Calculated properties

PBEsol run on InGa₂N₃ (space group Cmc2₁), (110) facet, 9.9 Å thick film finished: surface energy = 1.68 J m-2